{"formula": "breakdown of CHCHCHC already adsorbed on ruthenium (0001) into CHCHC* and CH*", "xc": "r2SCAN+rVV10//rev-vdW-DF2", "remark": "not checked against measurements", "reaction energy (each species adsorbed separately) [eV]": -0.10}
{"formula": "β-Si3N4(0001) with 6.0 NH2 and 6.0 NH per nm²", "case": "reaction N-Hf(NEtMe)3* + N2H4 → N-Hf(NEtMe)2(NHNH2)* + HNEtMe (co-reactant's ligand exchange; following N-H* + Hf(NEtMe)4 → N-Hf(NEtMe)3* + HNEtMe; the grafted Hf is bonded to one NH and one NH2 of the surface), 1.50 nm² cell", "xc": "rev-vdW-DF2//r2SCAN+rVV10", "remark": "not checked against measurements", "adsorption energy before reaction (negative if bound) [eV]": -0.76, "reaction energy (from the separated reactants to the separated products) [eV]": -0.17, "reaction energy (from the separated reactants to the separated products, at the best site found) [eV]": -0.45, "reaction energy (from the separated reactants to the adsorbed products, before desorption) [eV]": -0.26, "desorption energy of the gaseous product [eV]": 0.09}
{"formula": "tetragonal yttrium nickel germanide (YNi2Ge2)", "sg": "No. 139", "xc": "HSE06", "remark": "not checked against measurements; this method has a lower state, which isn't used", "product ρλ of resistivity and mean free path (constant mean free path, along a) [×10⁻¹⁶ Ω m²]": 12.6, "product ρλ of resistivity and mean free path (constant mean free path, along c) [×10⁻¹⁶ Ω m²]": 8.68, "product ρλ of resistivity and mean free path (constant mean free path, averaged over directions) [×10⁻¹⁶ Ω m²]": 10.9}
{"formula": "bare Cu(111) surface", "case": "N atom (bonded to C) of intact adsorbed CN, surface concentration Γ = 1.14 nm⁻²", "xc": "RPBE ΔSCF on r2SCAN+rVV10 geometries", "remark": "its lab check passed, but had no case like this", "core-level N 1s binding energy (from the Fermi level, calibrated to one measured line) [eV]": 396.44}
{"formula": "Ge dangling-bond defect (three Si nearest neighbors) near the interface of SiO2 with (001)-oriented relaxed Si0.75Ge0.25", "case": "at a depth of 0.6 Å in the Si0.75Ge0.25 from interface 2", "xc": "HSE06", "remark": "one site in one model; this method failed its lab check on Si and SiC", "transition level above valence band of Si0.75Ge0.25 (0/-1) [eV]": 0.32, "transition level below conduction band of Si0.75Ge0.25 (0/-1) [eV]": 0.69, "transition level above valence band of amorphous SiO2 (0/-1) [eV]": 4.35, "transition level below conduction band of amorphous SiO2 (0/-1) [eV]": 3.12}
{"formula": "the gas-phase ion-pair formation e⁻ + TeH(SMe) → TeH⁻ + SMe⁺ + e⁻", "xc": "PBE0-D3(BJ)//ωB97X-D3(BJ)", "remark": "not checked against measurements", "thermochemical threshold energy at 0 K [eV]": 9.21}
{"formula": "pristine W(110)", "case": "reaction Hf(NMe2)4 → C8H23HfN4* + H* (by C-H scission; Hf(NMe2)4 = tetrakis(dimethylamido)hafnium) at a full inhibitor layer of bis(dimethylamino)dimethylsilane (bound by SiMe2(NMe2)2 → SiC4H12N* + C2H6N*; 1.3 per nm²), less one molecule per cell,, 1.48 nm² slab cell, gas phase at 10 Pa", "xc": "transition-state theory on optB88-vdW//r2SCAN+rVV10", "remark": "not checked against measurements; with estimated vibrations", "log10 of the net rate per site in s⁻¹, ignoring competing reactions (150 °C)": 4.1, "log10 of the net rate per site in s⁻¹, ignoring competing reactions (250 °C)": 4.1, "log10 of the net rate per site in s⁻¹, ignoring competing reactions (350 °C)": 4.0}
{"formula": "N_O in amorphous In-Ga-Zn-O (In:Ga:Zn = 1:1:2)", "case": "3-fold O site, pre-defect distances 1.92/1.95 Å to Zn and 2.11 Å to In", "xc": "r²SCAN", "remark": "a learned potential made the glass; not checked against measurements, and a related check on crystals missed; a single hole may be bound too weakly; one site in one model; includes a lasting rearrangement of the glass", "effective correlation energy U [eV]": -0.26}
{"formula": "[NbF7]²⁻ dianion in the aqueous phase", "case": "capped trigonal prismatic, singlet", "xc": "B3LYP-D4/C-PCM with no outer waters", "highest harmonic wavenumber [cm-1]": 596}
{"formula": "c-BN", "case": "N_B center, charge 0, atom: N with 3 N at 1.44 Å, part of the defect", "xc": "PBEsol ΔSCF on r2SCAN geometries", "remark": "such values missed their lab check", "core-level N 1s binding-energy shift (relative to the perfect crystal) [eV]": 2.46}
{"formula": "adatom of Ni on free-standing pentagonal monolayer PdSe2", "xc": "HSE06", "remark": "depends on the cell's size; not checked against measurements", "binding energy of the free neutral atom to the sheet (positive if bound) [eV]": 2.67}
{"formula": "rhombohedral BaTiO3", "sg": "R3m", "case": "Cu on Ti's site", "xc": "r2SCAN with HSE06 band edges", "remark": "a further charge may be stable; this method missed its lab check", "highest stable charge [e]": 0.00, "lowest stable charge [e]": -3}
{"formula": "amorphous SiO2 with 4.1 OH per nm²", "case": "AlCl3 adsorbed on a full inhibitor layer of (dimethylamino)trimethylsilane (bound by SiMe3(NMe2) + H* → SiC3H9* + C2H7N; 2.8 per nm²), less one molecule per cell,, 1.45 nm² cell, gas at 10 Pa", "xc": "transition-state theory on rev-vdW-DF2//r2SCAN+rVV10", "remark": "not checked against measurements; one patch of a glass that a learned potential made; the slab has a lower form; with estimated vibrations", "log10 of the equilibrium fractional coverage by the intact molecule, ignoring reactions (250 °C)": -1.2}
{"formula": "near-interface V_O, amorphous HfO2 on 1L WSe2", "case": "in a-HfO2, 5.0 Å from interface 2, site bonded to 3 Hf, EF at the monolayer WSe2 VBM, referenced to molecular O2", "xc": "HSE06+D3(BJ)", "remark": "one site in one model; the defect moves or rebonds away from this site; a lower structure may be missing; not checked against measurements", "formation energy (charge +2) [eV]": 2.77}
{"formula": "otherwise Cl-covered Si(001)-2×1", "case": "reaction NH3(g) → NH2* + H* (dissociative adsorption) at the two atoms of one dimer (bare Si and bare Si), 2.36 nm² cell", "xc": "transition-state theory on HSE06-D3(BJ)//r2SCAN+rVV10 with a CCSD(T) cluster correction", "remark": "r2SCAN+rVV10 missed its lab check on barriers", "log10 of the rate constant of crossing the barrier in s⁻¹ (from the adsorbed state, 400 °C)": 4.8, "log10 of the rate constant of crossing the barrier in s⁻¹ (from the adsorbed state, 600 °C)": 6.7, "log10 of the rate constant of crossing the barrier in s⁻¹ (from the adsorbed state, 800 °C)": 7.9, "log10 of the rate constant of crossing the barrier in s⁻¹ (from the adsorbed state, 1000 °C)": 8.7}
{"formula": "Si2N2O", "sg": "Cmc21", "case": "O on N's site next to a vacancy of N, in its lowest form at each charge", "xc": "DD-r2SCAN", "remark": "the supercell may bias an open shell's anisotropy; not checked against measurements", "slope of the formation energy with tensile biaxial strain in the (001) plane (charge -1, Fermi level at the valence band top) [meV/%]": -150, "slope of the formation energy with tensile strain under uniaxial stress along [100] (charge -1, Fermi level at the valence band top) [meV/%]": 7}
{"formula": "amorphous In-Ga-Zn oxide (In:Ga:Zn = 1:3:6)", "case": "O atom (bonded to 1 In, 1 Ga and 1 Zn; 2.75 Å from the defect) at an O vacancy holding two H (charge +2; as one H on metal and a hydroxyl; the missing O was bonded to 1 In, 1 Ga and 2 Zn; nearest metals Ga at 1.9 Å, Zn at 2.0 Å, Zn at 2.2 Å, In at 3.1 Å and Ga at 3.5 Å)", "xc": "r²SCAN", "remark": "such values missed their lab check; a learned potential made the glass", "quadrupole coupling C_Q of ¹⁷O [MHz]": 4.26, "field-gradient asymmetry η": 0.55}
{"formula": "β-Ga2O3", "sg": "C2/m", "case": "W on Ga's site, charge +2, spin 1/2, on the Ga site with 6 O at a mean 2.00 Å, about Cs symmetry, nucleus: Ga with 4 O at 1.81 to 1.93 Å, 3.4 Å from the atom with the most spin", "xc": "DD-PBE0 on HSE06 geometries", "quadrupole coupling eQVzz/h of ⁶⁹Ga [MHz]": 33.3, "net spin on the atom (in its Voronoi cell) [electrons]": 0.000}
{"formula": "Si-on-Ga substitutional defect near the amorphous HfO2/amorphous InGa3Zn2O8 heterointerface", "case": "depth in a-InGa3Zn2O8 = 3.0 Å, relative to interface 1", "xc": "TASK", "remark": "one site in one model; shallow levels aren't counted", "stable charge across the gap of amorphous InGa3Zn2O8 [e]": 1}
{"formula": "reaction TaH3Cp2* + H* → TaH2Cp2* + H2* on Si-terminated TaSi2(10-12)", "xc": "RPBE//rev-vdW-DF2", "remark": "this method puts whole depositions too far uphill", "reaction energy (each species adsorbed separately) [eV]": -0.34}
{"formula": "amorphous InGaZnO4 (cooled at 3 K/ps)", "case": "O atom (bonded to 2 In and 1 Ga at 1.86 to 2.22 Å), defect-free, quenched sample 4", "xc": "LAK on r2SCAN geometries", "remark": "such values missed their lab check; a learned potential made the glass", "quadrupole coupling C_Q of ¹⁷O [MHz]": 5.13}
{"formula": "reactant complex of the gas-phase oxidative addition Ru(cymene) + SiH2Cl2 → RuH(SiHCl2)(cymene)", "case": "triplet; cymene: p-cymene", "xc": "ωB97M-V//ωB97X-D3(BJ) (ωB97X-V for some structures)", "remark": "not checked against measurements", "enthalpy at 298 K relative to the separated reactants [kJ/mol]": -20.8}
{"formula": "interstitial metal atom, La, in a-SiN:H with hydrogen concentration of 20 at.%", "case": "energetically preferred site of each cell, arithmetic mean over cells", "xc": "DD-PBE0 on r2SCAN geometries", "remark": "not checked against measurements; the glass is a bond-switching model; charge or spin leaves the guest in some cells; the guest binds to a flaw of the glass in some cells", "transition level above valence band (+1/0) [eV]": 4.36}
{"formula": "monoclinic HfO2", "sg": "No. 14", "case": "Ti_Hf-H_i associate, charge state +1, C1 symmetry", "xc": "r²SCAN", "bond length H-O (at the defect) [Å]": 0.975, "distance H···O (to the nearest acceptor that the defect's H faces) [Å]": 2.087, "net spin moment [μB]": 0}